Mg2InSbN4 in Pmn21 by r²SCAN -> a-axis electron effective mass 0.17 m0, electron effective mass along [001] 0.18 m0, m_e* along b 0.20 m0
Bi2(O2)F6 in P21/c by r²SCAN -> electron effective mass at 9° from [101] 39 m0
ZrSn(PO4)2 in C2/m by r²SCAN -> m_e* along b 1.3 m0, electron effective mass along [001] 4.3 m0, a-axis electron effective mass 13 m0
K3NaCr2O8 in C2/c by r²SCAN -> a-axis electron effective mass 4.6 m0, m_e* along b 5.0 m0
T′-Nd2CuO4 in I4/mmm by r²SCAN -> ab-plane effective electron mass 0.54 m0
Ba(N3)Br in P21/m by r²SCAN -> electron m* at 5° relative to the a axis 0.63 m0, m_e* along b 1.0 m0, m_e* at 5° from the ab-plane normal 2.0 m0
Ba3Hf2S7 in Cmmm by r2SCAN+rVV10 -> electron effective mass along [001] 0.18 m0, a-axis electron effective mass 0.20 m0
K2SiS3 in C2/m by r2SCAN+rVV10 -> m_e* along b 0.64 m0, electron effective mass at 20° from [101] 0.65 m0, electron effective mass at 2° from [10−1] 2.7 m0